Computed values

When a (11-20)-oriented surface of ordered InP0.5Sb0.5 (R3m) (thickness t = 6.6 Å) is calculated with DFT (PBE), the ionization energy is 4.8 eV. When a sheet of Sb2SeTe2 (R3m) (1-layer slab) is calculated with r²SCAN+D3(BJ) (remark: doubtful), the ionization energy is 5.6 eV. We ran DFT (PBE) on a (010)-oriented surface of Ge2Sb2Te5 (Cm) (thickness t = 12.2 Å) and found that its ionization energy is 4.6 eV. We ran DFT (r2SCAN) on a sheet of NiPSe2S (remark: not the ground state) and found that its ionization energy is 5.4 eV. We ran PBE+D3(BJ) on the (11-20) surface of InGaZnO4 (R3m) (6.6 Å film) and found that its ionization energy is 6.4 eV. When a (11-20)-oriented surface of CsBiF6 (R-3) (thickness t = 12.0 Å) is calculated with DFT (PBE), the ionization energy is 9.6 eV. When a (010)-oriented surface of ordered Sb2Se1.5Te1.5 (C2/m) (thickness t = 4.1 Å) is calculated with PBEsol+D3(BJ), the ionization energy is 5.1 eV. When a (110)-oriented surface of rock-salt TlBr (thickness t = 18.6 Å) is calculated with HSE06@PBE, the ionization energy is 5.7 eV.